{"formula": "SnPtS2Se2", "sg": "#156", "case": "neutral Se-on-Pt antisite, 24-atom cell", "xc": "PBE+D3(BJ)", "mean outward relaxation of the nearest neighbours around the defect [angstrom]": 0.138, "largest host-atom relaxation distance [angstrom]": 0.167}
{"formula": "AgScS2", "sg": "#160", "case": "neutral Sc vacancy defect, 28-atom cell", "xc": "DFT-PBE", "mean outward relaxation of the nearest neighbours around the defect [angstrom]": 0.072, "largest host-atom relaxation distance [angstrom]": 0.563}
{"formula": "Cd2ZnS2Se", "sg": "#156", "case": "neutral Cd vacancy defect (site 1 of 4), 36-atom cell", "xc": "DFT-PBEsol", "mean outward relaxation of the nearest neighbours around the defect [angstrom]": -0.159, "largest host-atom relaxation distance [angstrom]": 0.192}
{"formula": "marcasite-type FeSe2", "sg": "Pnnm", "case": "neutral Fe-on-Se antisite, 24-atom cell", "xc": "DFT-PBE", "remark": "doubtful", "mean outward relaxation of the nearest neighbours around the defect [angstrom]": -0.055, "largest host-atom relaxation distance [angstrom]": 0.101}